Simulation summary

non-crystalline In–Ga–Zn oxide with [In]:[Ga]:[Zn] = 5:1:6, O atom (bonded to 2 In and 1 Ga; to 3 In and 1 Ga without the defect; 2.59 Å from the defect) at an O vacancy (charge +2; the missing O was bonded to 2 In and 1 Ga; nearest metals Ga at 1.8 Å, In at 2.4 Å, In at 2.6 Å, Zn at 3.2 Å and In at 3.5 Å) by HSE06 on r2SCAN geometries (remark: such values missed their lab check; a learned potential made the glass) => oxygen-17 quadrupolar coupling C_Q -5.82 MHz
non-crystalline In–Ga–Zn oxide with [In]:[Ga]:[Zn] = 1:3:6, O atom (bonded to 1 Ga and 2 Zn; 3.41 Å from the defect) at an O vacancy (charge +2; the missing O was bonded to 4 Zn; nearest metals Zn at 2.1 Å, Zn at 2.6 Å, Zn at 2.8 Å, Zn at 2.9 Å and Ga at 3.5 Å) by r²SCAN (remark: such values missed their lab check; a learned potential made the glass) => oxygen-17 quadrupolar coupling C_Q 4.94 MHz, asymmetry parameter of the nuclear quadrupole interaction 0.19
amorphous In-Ga oxide (In:Ga = 1:1), O atom (bonded to 3 In and 1 Ga; 2.80 Å from the defect) at an O vacancy holding one H (charge -1; as H on metal; the missing O was bonded to 3 In and 1 Ga; nearest metals Ga at 1.5 Å, In at 2.4 Å, In at 2.4 Å, In at 2.5 Å and Ga at 3.6 Å) by LAK on r2SCAN geometries (remark: such values missed their lab check; a learned potential made the glass; it may ionize in a larger cell; metals trap two of the electrons, and in HSE06 such forms are almost never as stable as charge +1) => oxygen-17 quadrupolar coupling C_Q -1.94 MHz
non-crystalline In–Ga–Zn oxide with [In]:[Ga]:[Zn] = 2:1:2, O atom (bonded to 2 In and 2 Zn; 3.26 Å from the defect) at an O vacancy holding one H (charge -1; as H on metal; the missing O was bonded to 2 In and 2 Zn; nearest metals In at 2.0 Å, Zn at 2.0 Å, In at 2.1 Å, Zn at 2.3 Å and Ga at 3.4 Å) by r²SCAN (remark: such values missed their lab check; a learned potential made the glass; it may ionize in a larger cell; metals trap two of the electrons, and in HSE06 such forms are almost never as stable as charge +1) => oxygen-17 quadrupolar coupling C_Q 0.99 MHz, asymmetry parameter of the nuclear quadrupole interaction 0.84
non-crystalline In–Ga–Zn oxide with [In]:[Ga]:[Zn] = 5:1:3, O atom (bonded to 2 In and 1 Zn; to 2 In and 2 Zn without the defect; 2.77 Å from the defect) at interstitial H (charge +1; as a hydroxyl; nearest metals Zn at 2.4 Å, Zn at 2.5 Å, Zn at 2.5 Å, In at 2.6 Å and In at 2.7 Å) by r²SCAN (remark: such values missed their lab check; a learned potential made the glass; the structure isn't a minimum in HSE06; includes a lasting rearrangement of the glass) => oxygen-17 quadrupolar coupling C_Q 4.35 MHz, asymmetry parameter of the nuclear quadrupole interaction 0.65
amorphous In-Zn-O with In:Zn = 2:1, O atom (bonded to 3 In and 1 Zn at 2.07 to 2.19 Å), undefected host, quenched structure no. 6 by r²SCAN (remark: such values missed their lab check; a learned potential made the glass) => oxygen-17 quadrupolar coupling C_Q 2.06 MHz, asymmetry parameter of the nuclear quadrupole interaction 0.81
non-crystalline In–Ga–Zn oxide with [In]:[Ga]:[Zn] = 1:4:1, O atom (bonded to 1 Ga and 2 Zn; 2.89 Å from the defect) at an O vacancy holding two H (charge 0; as two H on metals; the missing O was bonded to 3 Ga; nearest metals Ga at 2.1 Å, Ga at 2.3 Å, Ga at 2.9 Å, Zn at 3.0 Å and Ga at 3.2 Å) by LAK on r2SCAN geometries (remark: such values missed their lab check; a learned potential made the glass; includes a lasting rearrangement of the glass) => oxygen-17 quadrupolar coupling C_Q 4.54 MHz
amorphous In-Ga-Zn oxide (In:Ga:Zn = 1:1:2), O atom (bonded to 1 In, 1 Ga and 2 Zn at 1.86 to 2.43 Å), defect-free, quenched sample 8 by HSE06 on r2SCAN geometries (remark: such values missed their lab check; a learned potential made the glass) => oxygen-17 quadrupolar coupling C_Q 3.10 MHz
non-crystalline In–Ga–Zn oxide with [In]:[Ga]:[Zn] = 1:3:2, O atom (neighbours Ga at 1.91 Å (which has 4 O), Ga at 2.02 Å (5 O), Zn at 2.24 Å (4 O), In at 2.26 Å (6 O); 2.18 Å from the defect) at an O vacancy holding one H (charge +1; as H on metal; the missing O was bonded to 2 Ga and 2 Zn; nearest metals Zn at 1.7 Å, Ga at 1.9 Å, Ga at 2.3 Å, Zn at 2.4 Å and Ga at 3.4 Å) by LAK on r2SCAN geometries (remark: such values missed their lab check; a learned potential made the glass) => oxygen-17 quadrupolar coupling C_Q 4.72 MHz, asymmetry parameter of the nuclear quadrupole interaction 0.66
non-crystalline In–Ga–Zn oxide with [In]:[Ga]:[Zn] = 3:1:1, O atom (bonded to 2 In and 1 Zn; 2.79 Å from the defect) at an O vacancy (charge +2; the missing O was bonded to 3 In and 1 Zn; nearest metals In at 2.5 Å, In at 2.6 Å, Zn at 2.7 Å, In at 2.9 Å and In at 3.4 Å) by HSE06 on r2SCAN geometries (remark: such values missed their lab check; a learned potential made the glass) => oxygen-17 quadrupolar coupling C_Q 3.04 MHz
amorphous Ga-Zn-O with Ga:Zn = 1:5, O atom (bonded to 4 Zn; to 5 Zn without the defect; 3.02 Å from the defect) at interstitial H (charge -1; as a hydroxyl; nearest metals Zn at 2.3 Å, Zn at 2.3 Å, Zn at 2.4 Å, Zn at 2.6 Å and Zn at 2.9 Å) by LAK on r2SCAN geometries (remark: such values missed their lab check; a learned potential made the glass; it may ionize in a larger cell; metals trap two of the electrons, and in HSE06 such forms are almost never as stable as charge +1; includes a lasting rearrangement of the glass) => oxygen-17 quadrupolar coupling C_Q 1.46 MHz
amorphous In-Ga-O with In:Ga = 1:2, O atom (bonded to 1 In and 2 Ga; 2.76 Å from the defect) at interstitial H (charge -1; as H on metal; nearest metals Ga at 1.5 Å, In at 2.7 Å, Ga at 2.8 Å, Ga at 3.5 Å and Ga at 3.6 Å) by LAK on r2SCAN geometries (remark: such values missed their lab check; a learned potential made the glass; usually not the lowest form at this charge; includes a lasting rearrangement of the glass) => oxygen-17 quadrupolar coupling C_Q 6.13 MHz
amorphous Ga-Zn-O with Ga:Zn = 1:1, O atom (bonded to 2 Ga and 1 Zn at 1.83 to 2.03 Å), undefected host, quenched structure no. 5 by HSE06 on r2SCAN geometries (remark: such values missed their lab check; a learned potential made the glass) => oxygen-17 quadrupolar coupling C_Q -3.14 MHz
non-crystalline In–Ga–Zn oxide with [In]:[Ga]:[Zn] = 3:1:2, O atom (bonded to 3 In and 1 Zn; 3.29 Å from the defect) at an O vacancy with one H 2.8 Å away (charge -1; as H on metal; the missing O was bonded to 2 In, 1 Ga and 1 Zn; the metals nearest to the vacant site are In at 1.5 Å, In at 2.1 Å, Zn at 2.2 Å, Ga at 2.2 Å and Ga at 3.4 Å) by LAK on r2SCAN geometries (remark: such values missed their lab check; a learned potential made the glass; metals trap two of the electrons, and in HSE06 such forms are almost never as stable as charge +1) => oxygen-17 quadrupolar coupling C_Q 2.55 MHz
amorphous In-Ga-O with In:Ga = 1:5, O atom (bonded to 3 Ga; 3.00 Å from the defect) at an O vacancy (charge +2; the missing O was bonded to 3 Ga; nearest metals Ga at 1.7 Å, Ga at 2.1 Å, Ga at 2.2 Å, Ga at 2.5 Å and Ga at 3.3 Å) by LAK on r2SCAN geometries (remark: such values missed their lab check; a learned potential made the glass) => oxygen-17 quadrupolar coupling C_Q 5.45 MHz
non-crystalline In–Ga–Zn oxide with [In]:[Ga]:[Zn] = 1:2:1, O atom (bonded to 1 In, 1 Ga and 1 Zn at 1.80 to 2.14 Å), undefected host, quenched structure no. 8 by HSE06 on r2SCAN geometries (remark: such values missed their lab check; a learned potential made the glass) => oxygen-17 quadrupolar coupling C_Q 5.59 MHz
amorphous Ga-Zn-O with Ga:Zn = 5:1, O atom (bonded to 3 Ga; 3.02 Å from the defect) at interstitial H (charge -1; as a hydroxyl; nearest metals Ga at 2.4 Å, Ga at 2.5 Å, Ga at 2.6 Å, Ga at 3.1 Å and Ga at 3.2 Å) by r²SCAN (remark: such values missed their lab check; a learned potential made the glass; metals trap two of the electrons; includes a lasting rearrangement of the glass) => oxygen-17 quadrupolar coupling C_Q 5.80 MHz, asymmetry parameter of the nuclear quadrupole interaction 0.20
amorphous In-Ga-Zn oxide (In:Ga:Zn = 3:2:1), O atom (bonded to 2 In and 2 Ga; 3.29 Å from the defect) at interstitial H (charge -1; as H on metal; nearest metals In at 1.8 Å, In at 2.2 Å, Ga at 3.0 Å, Zn at 3.6 Å and In at 3.7 Å) by HSE06 on r2SCAN geometries (remark: such values missed their lab check; a learned potential made the glass; usually not the lowest form at this charge; includes a lasting rearrangement of the glass) => oxygen-17 quadrupolar coupling C_Q 3.47 MHz
amorphous Ga-Zn oxide (Ga:Zn = 2:1), O atom (bonded to 1 Ga and 3 Zn; 3.46 Å from the defect) at an O vacancy with one H 2.5 Å away (charge -1; as H on metal; the missing O was bonded to 2 Ga and 2 Zn; the metals nearest to the vacant site are Zn at 1.6 Å, Ga at 2.1 Å, Ga at 2.2 Å, Zn at 2.4 Å and Ga at 3.6 Å) by LAK on r2SCAN geometries (remark: such values missed their lab check; a learned potential made the glass; metals trap two of the electrons) => oxygen-17 quadrupolar coupling C_Q 1.00 MHz
amorphous In-Zn oxide (In:Zn = 1:2), O atom (bonded to 1 In and 3 Zn; 2.90 Å from the defect) at an O vacancy with one H 4.2 Å away (charge -1; as H on metal; the missing O was bonded to 2 In and 2 Zn; the metals nearest to the vacant site are In at 1.6 Å, Zn at 2.0 Å, Zn at 2.5 Å, In at 3.1 Å and Zn at 3.3 Å) by r²SCAN (remark: such values missed their lab check; a learned potential made the glass; it may ionize in a larger cell; metals trap two of the electrons, and in HSE06 such forms are almost never as stable as charge +1) => oxygen-17 quadrupolar coupling C_Q 3.72 MHz, asymmetry parameter of the nuclear quadrupole interaction 0.86
amorphous InGaZnO₄, O atom (bonded to 2 In and 1 Zn; 2.93 Å from the defect) at an O vacancy holding one H (charge -1; as H on metal; the missing O was bonded to 3 In and 1 Zn; nearest metals In at 1.7 Å, Zn at 1.7 Å, In at 2.1 Å, In at 2.5 Å and Ga at 3.6 Å) by HSE06 on r2SCAN geometries (remark: such values missed their lab check; a learned potential made the glass; it may ionize in a larger cell; metals trap two of the electrons, and in HSE06 such forms are almost never as stable as charge +1) => oxygen-17 quadrupolar coupling C_Q 5.50 MHz
amorphous In-Zn-O with In:Zn = 1:5, O atom (bonded to 1 In and 3 Zn; 3.89 Å from the defect) at an O vacancy (charge +2; the missing O was bonded to 2 In and 2 Zn; nearest metals Zn at 2.0 Å, In at 2.4 Å, Zn at 2.6 Å, In at 2.9 Å and Zn at 3.3 Å) by LAK on r2SCAN geometries (remark: such values missed their lab check; a learned potential made the glass) => oxygen-17 quadrupolar coupling C_Q 1.52 MHz
amorphous In-Ga-O with In:Ga = 2:1, O atom (bonded to 3 In and 1 Ga at 1.93 to 2.44 Å), undefected host, quenched structure no. 6 by r²SCAN (remark: such values missed their lab check; a learned potential made the glass) => oxygen-17 quadrupolar coupling C_Q 2.16 MHz, asymmetry parameter of the nuclear quadrupole interaction 0.64
non-crystalline In–Ga–Zn oxide with [In]:[Ga]:[Zn] = 2:1:3, O atom (bonded to 2 In and 2 Zn; 3.31 Å from the defect) at an O vacancy holding one H (charge +1; as H on metal; the missing O was bonded to 2 In and 2 Zn; nearest metals Zn at 2.0 Å, In at 2.1 Å, In at 2.4 Å, Zn at 2.5 Å and Zn at 3.5 Å) by r²SCAN (remark: such values missed their lab check; a learned potential made the glass) => oxygen-17 quadrupolar coupling C_Q 3.32 MHz, asymmetry parameter of the nuclear quadrupole interaction 0.57